Calculated properties

Ba2H2Te (I4/mmm, no. 139) | r2SCAN+rVV10 | magnetization M 0.00 μ_B/atom
KNaEuNbO5 (P4/nmm, no. 129) | r²SCAN | calculated band gap 0.83 eV